First-principles data

| crystal | case | functional | remark | E_onset (O K-edge, σ = 0.25 Mb) [eV] | absorption-weighted mean photon energy ⟨E⟩ at the O K edge from 528 to 548 eV [eV] | E_peak (O K-edge XAS, peak 1 of 3) [eV] | energy position of oxygen K-edge XANES peak 2 of 3 [eV] | photon energy at the 3rd of 3 O K-edge absorption maxima [eV] |
|---|---|---|---|---|---|---|---|---|
| InGaZnO4 (amorphous) | O atom (neighbours Zn at 1.97 Å (which has 4 O), Zn at 2.05 Å (4 O), Zn at 2.06 Å (5 O), In at 2.09 Å (5 O)), defect-free, quenched sample 1, 1 eV broadening, energy scale calibrated to ZnO's measured peak | r²SCAN with a full core hole | such values missed their lab check; a learned potential made the glass | 532.05 | 538.44 | 534.9 | 537.2 | 543.8 |